LuHf2In5 (Cmmm) | r2SCAN+SOC (remark: doubtful: it includes the strain energy of another functional's geometry) | energy of mixing from Lu3In5 and Hf3In5 in the Cmmm structure 65.48 meV/atom